Simulation summary

1. Nb (niobium), at 10 GPa: GGA-PBEsol lattice constant a 3.216 Å, density 9.280 g/cm³, mean distance to the nearest neighbour 2.785 Å, shortest distance from Nb to its first shell of neighbours 2.785 Å, longest distance from Nb to its first shell of neighbours 2.785 Å, change in volume -4.915 %; vs expt.: Nb (bc cubic, Im-3m) at ambient pressure: density 8.57 g/cm³ (293 K); Nb (bcc, Im-3m) at ambient pressure: a = 3.301 Å (298 K)
2. NbSiC2 (P-4m2): PET-OMAD-S (machine-learned potential) lowest optical phonon at the zone centre (negative if imaginary) 104.7 cm⁻¹
3. ordered In₀.₇₅Ga₀.₂₅Sb (P4̄3m, #215): PET-OMAD-S (machine-learned potential) formation energy -0.08 eV per atom
4. double perovskite barium indium niobate: GGA-PBEsol (remark: without LO-TO splitting) highest zone-center phonon 795 cm⁻¹